ruthenium in P6_3/mmc, #194, freestanding (0001) thin film (t = 2.99 nm), 14 atomic layers thick, top surface covered by an ordered hydrogen overlayer at 7.9 atoms nm⁻², T = 300 K, current ∥ [1-100] / r²SCAN (remark: not checked against measurements) / width-normalized ballistic conductance at ΔEF = -0.2 eV: 50.7 G₀/nm / width-normalized ballistic conductance at ΔEF = -0.1 eV: 52.7 G₀/nm / width-normalized ballistic conductance at ΔEF = +0.1 eV: 54.8 G₀/nm / width-normalized ballistic conductance at ΔEF = +0.2 eV: 54.9 G₀/nm
substitutional Ga on the As site near the interface of HfO2 on GaAs(110), 5.2 Å from interface 1 toward the GaAs bulk, top (110) GaAs/HfO2 boundary, bonds to 4 Ga / TASK (remark: one site in one model; shallow levels aren't counted) / equilibrium charge state with EF = E_VBM of GaAs: 0.00 e / stable charge state for the Fermi level at the GaAs conduction band minimum: -2 e